Computed values

monoclinic C<sub>3</sub>H<sub>4</sub>CuN<sub>3</sub>S in P2<sub>1</sub>/c
functional: r²SCAN+rVV10
mean Bader charge (Cu): 0.64 e
mean Bader charge (C): 0.74 e
mean Bader charge (N): -0.98 e
mean Bader charge (H): 0.08 e
mean Bader charge (S): -0.23 e

CoRh4Pt in P4/mmm
functional: r2SCAN
mean Bader charge (Co): 0.38 e
mean Bader charge (Rh): -0.05 e
mean Bader charge (Pt): -0.20 e

Pd8GaBi2 in C2/m
functional: r2SCAN
mean Bader charge (Pd): -0.23 e
mean Bader charge (Ga): 0.69 e
mean Bader charge (Bi): 0.58 e

orthorhombic FrCoTiOF<sub>5</sub> in Imma
functional: r²SCAN+U
mean Bader charge (Fr): 0.96 e
mean Bader charge (Co): 1.57 e
mean Bader charge (Ti): 2.50 e
mean Bader charge (O): -1.16 e
mean Bader charge (F): -0.77 e